Computed values

According to rev-vdW-DF2, the reaction NiCp(NO)* → Ni(cyclo[CCHCHCHCH])(NO)* + H* on Ni/Si-terminated NiSi(111) precovered with 7.8 Ni per nm² (1.16 nm² cell) (remark: this method missed its lab check on clean surfaces' barriers) has an activation barrier from the adsorbed reactant of 0.76 eV and an energy of the transition state relative to the gas-phase reactant of -2.50 eV.
According to HISS, Mg on Ti's site in rutile TiO2 [P42/mnm] (net spin 0 μB at charge 0 and 1 μB at charge -1, in a metastable form at charge -1) (remark: the same atoms are lower as another defect; one charge is never the lowest (negative U); depends on the cell's size; the host also self-traps holes; such values missed their lab check) has a vertical emission energy if radiative (hole capture at charge -1) of 2.12 eV.
At the RPBE on r2SCAN geometries level, Li diffusing by the vacancy mechanism in niobium [Im-3m] (on Nb's site, paired with a vacancy of Nb) (remark: the same calculation in r2SCAN missed its lab check on differences between solutes) shows an activation energy of diffusion with equilibrium vacancies of 3.00 eV and an activation energy of diffusion at a fixed vacancy concentration of 0.39 eV.
At the PBEsol ΔSCF on r2SCAN+rVV10 geometries level, a C atom (in C2H6Ga; bonded to 3 H and Ga; one of 2 alike) of the adsorbed product of the step Si-H* + GaMe3 → Si-GaMe2* + CH4 on Si0.5Ge0.5(100)-(2×1) slab whose dimer atoms each carry one H (coverage 0.82 per nm²) (remark: not checked against measurements; one random arrangement of the alloy; the product may have lower forms) shows a core-level C 1s binding-energy shift (relative to C bonded to 3 H and Ga in gaseous GaMe3) of -1.08 eV.